Calculated properties

[rev-vdW-DF2] CH3CH2OH adsorbed on Rh(111) precovered with 1.9 acac per nm², 1.57 nm² cell, acac: acetylacetonate: shortest bond from adsorbate O to surface Rh = 2.19 Å, longest C-H bond length within the adsorbate = 1.11 Å, C-C bond length within the adsorbate = 1.51 Å, C-O bond length within the adsorbate = 1.45 Å, O-H bond length within the adsorbate = 1.00 Å